Calculations on Mo₃NbCN₂ in Imm2, orthorhombic with PET-OMat-S (machine-learned potential) yield a volume of 11 Å³ per atom.
Calculations on GaAl2B2Sb5 in R3m (at 4 GPa) with MACE-MPA-0 (machine-learned potential) yield a volume of 24 Å³ per atom.
Calculations on Pd8Sn3 in C2/m with DFT-HSE06 yield a volume of 16 Å³ per atom.
With DFT-r2SCAN, we obtain for TiAlPt10P2 in I4/mmm a volume of 15 Å³ per atom.